## orthorhombic LaNiAu2 (Cmcm)
HSE06 results
remark: doubtful: it includes the strain energy of another functional's geometry
ΔE_f: -0.6 eV atom⁻¹

## Gd3Ni3Al2Ga (Amm2)
PBEsol results
ΔE_f: -0.6 eV atom⁻¹

## monoclinic ZrWMoS6 (Cm)
r²SCAN+rVV10 results
ΔE_f: -1.2 eV atom⁻¹

## trigonal Hf6In2N (P-3m1)
rVV10 results
ΔE_f: -0.5 eV atom⁻¹

## triclinic Ag3Au2In (P1)
PBEsol results
ΔE_f: -0.1 eV atom⁻¹

## rhombohedral ordered Sr0.5Ca0.5Sn3 (R-3m)
PBEsol results
ΔE_f: -0.5 eV atom⁻¹

## monoclinic ordered Si0.25Ge0.75S (C2)
SevenNet-l3i5 (machine-learned potential) results
remark: doubtful: it includes the strain energy of another functional's geometry
ΔE_f: -0.3 eV atom⁻¹

## orthorhombic Ti3Co2Si3 (Cmcm)
HSE06 results
ΔE_f: -0.7 eV atom⁻¹

## Ag2GeSeTe2 (Cmc21)
PBEsol results
ΔE_f: -0.1 eV atom⁻¹

## triclinic ordered AgGaTe0.25S0.25Se1.5 (P1)
HSE06 results
remark: doubtful: it includes the strain energy of another functional's geometry
ΔE_f: -0.4 eV atom⁻¹

## orthorhombic MoRu3Al2 (Cmmm)
MACE-MPA-0 (machine-learned potential) results
ΔE_f: -0.5 eV atom⁻¹

## MnAlSi (Pnma)
PBEsol results
ΔE_f: -0.4 eV atom⁻¹